Crystal & Space group & System & Method & Result \\
\hline
Ba3MnN3 & P63/m, hexagonal & - & PBEsol & D(E) averaged from about 0.4 eV below to about 0.4 eV above EF 0.506 states/eV per atom; degree of spin polarisation around EF 45.93 %; largest atomic spin magnetic moment 0.737 μB \\
Ni2AuSn4 & R-3m, rhombohedral & palladium substitutional on gold (PdAu), 1 in every 4 substituted & r2SCAN+rVV10+SOC & D(E) averaged from about 0.4 eV below to about 0.4 eV above EF 0.346 states/eV per atom \\